Calculated properties

formula	space group	system	theory	remark	result
NH$_4$At	Imm2	-	PET-MAD-S 1.6 (machine-learned potential)	without LO-TO splitting	highest zone-center phonon frequency 3442 cm⁻¹
PdGeS$_4$	P2/m	at 2 GPa	rVV10	-	lowest optical phonon at the zone centre (negative if imaginary) 118.0 cm⁻¹
BaMnRhP2	I-4m2	-	PBEsol+DMFT	-	largest lasting moment of a d shell in the paramagnet 0.663 μB; largest instantaneous moment of a d shell 2.092 μB; mass enhancement of the quasiparticles 1.526
BaLaCd2Sn2	P-3m1	on the lattice of BaLaAu2Sn2	HSE06	-	calculated band gap 0.0 eV